DFT results

crystal, symmetry, system, theory, remark, result
LaIr2GeP, P4/nmm, -, MS0, doubtful: it includes the strain energy of another functional's geometry, energy of formation -0.87 eV/atom
IrN2, P21/c, "Lu substituting for Ir, 1 in 12", RS-DDH, -, calculated widest gap near the Fermi level 0.244 eV; calculated gap between filled and empty levels 0.244 eV
tetragonal barium yttrium tantalate, -, "(100) surface plane, d_slab = 5.9 Å", HSE06, -, surface energy 0.97 J/m2
Ti₄Rh₈NiPd₃, "I4/mmm, tetragonal", -, PET-OMat-S (machine-learned potential), -, bulk modulus 210 GPa
NbW₄S₈Se₂, "Cm, monoclinic", "neutral vacant S site (site 1 of 8), 30-site supercell", HSE06, -, density of states within about 0.4 eV of the Fermi level 0.220 states/eV per atom
Cs3RbK2Sb2, P3m1, "(11-20) surface, 6.1 Å film", r2SCAN, -, ionization energy 1.80 eV
palladium sulfide, "P6₃/mmc, hexagonal", "(112̄0) surface plane, d_slab = 5.4 Å", r2SCAN, -, work function 5.23 eV
Cu₂SiSe₃, "Cmc2₁, orthorhombic", "(100) surface plane, d_slab = 17.2 Å", r2SCAN, -, surface energy 0.22 J/m2